An F atom (in C4F5; bonded to C; F-C 1.31 Å; one of 2 alike) of reacted hexafluorobutadiene (split into F (on Hf) and C4F5 (on O)) on hydroxylated monoclinic HfO2(-111) slab carrying 2.3 terminal OH groups, 2.3 bridging OH groups and 2.3 H2O molecules per square nanometer of surface (coverage 0.76 per nm²) was studied in HSE06 ΔSCF on r²SCAN+rVV10 geometries (remark: its lab check passed, but had no case like this; other products may be lower), where its BE(F 1s) relative to E_vac of the surface prior to adsorption (single-line experimental calibration) equals 693.06 eV.